- the reaction W((CH3)3CN)2(N(CH3)2)2(g) + 4 N2H4(g) → W(s) + 12 HCN(g) + 17 H2(g): ωB97M(2) with measured sublimation enthalpies (remark: the same calculation in ωB97M-V missed its lab check) enthalpy change of the reaction at 298 K 15.44 eV